First-principles data

Crystal & Case & Method & Remark & Result \\
\hline
glassy GeSe & reaction Ge-Se + H2 → Ge-H + H-Se of one molecule with one Ge-Se bond, in the product, at one 2.4 Å Ge–Se bond picked for a low product, with the attacked Ge bonded to 4 Se, and the leaving Se to 2 Ge at 94° to the bond & r2SCAN+rVV10 & a learned potential made the glass & Bader charge on Ge at the site of attack 1.07 e; AIM charge on the departing selenium atom -0.25 e; QTAIM charge of the molecule's attacking H atom -0.26 e; net Bader charge on the transferring H 0.01 e \\
glassy GeS2 & reaction Ge-S + HBr → Ge-Br + H-S of one molecule with one Ge-S bond, in the reactant complex for cleavage of one typical Ge–S bond (length 2.21 Å, Ge–S–Ge angle 98°, Ge center bound to 4 S, departing S to 2 Ge) & r2SCAN+rVV10 & a learned potential made the glass & Bader charge on Ge at the site of attack 1.34 e; AIM charge on the departing sulfur atom -0.69 e; partial charge (Bader) on the molecule's Br -0.24 e; net Bader charge on the transferring H 0.20 e \\